First-principles data

| formula | symmetry | method | E_f [eV atom⁻¹] |
|---|---|---|---|
| W₂MgO₆ | #136 | r2SCAN | -2.42 |